scalar-relativistic ωB97M-V run on Zn–As pair (neutral atoms, isolated), lowest electronic state found, classical scattering by the repulsive part of the potential, by centre-of-mass energy (remark: not checked against measurements) finished: momentum transfer cross-section σ_mt at a collision energy of 100 eV = 3.67 Å², momentum transfer cross-section σ_mt at a collision energy of 300 eV = 2.34 Å², momentum transfer cross-section σ_mt at a collision energy of 1000 eV = 1.30 Å², momentum transfer cross-section σ_mt at a collision energy of 3000 eV = 0.662 Å²
scalar-relativistic ωB97M-V run on Pd–Ba pair (neutral atoms, isolated), lowest electronic state found, classical scattering by the repulsive part of the potential, by centre-of-mass energy (remark: not checked against measurements) finished: momentum transfer cross-section σ_mt at a collision energy of 100 eV = 5.23 Å², momentum transfer cross-section σ_mt at a collision energy of 300 eV = 3.50 Å², momentum transfer cross-section σ_mt at a collision energy of 1000 eV = 2.03 Å², momentum transfer cross-section σ_mt at a collision energy of 3000 eV = 1.10 Å²
scalar-relativistic PBE0 run on Si–Xe pair (neutral atoms, isolated), lowest electronic state found, classical scattering by the repulsive part of the potential, by centre-of-mass energy (remark: not checked against measurements) finished: momentum transfer cross-section σ_mt at a collision energy of 100 eV = 4.63 Å², momentum transfer cross-section σ_mt at a collision energy of 300 eV = 2.60 Å², momentum transfer cross-section σ_mt at a collision energy of 1000 eV = 1.29 Å², momentum transfer cross-section σ_mt at a collision energy of 3000 eV = 0.607 Å²
scalar-relativistic Hartree-Fock run on Rh–Pb pair (neutral atoms, isolated), lowest electronic state found, classical scattering by the repulsive part of the potential, by centre-of-mass energy (remark: not checked against measurements) finished: momentum transfer cross-section σ_mt at a collision energy of 100 eV = 5.82 Å², momentum transfer cross-section σ_mt at a collision energy of 300 eV = 3.76 Å², momentum transfer cross-section σ_mt at a collision energy of 1000 eV = 2.15 Å², momentum transfer cross-section σ_mt at a collision energy of 3000 eV = 1.21 Å²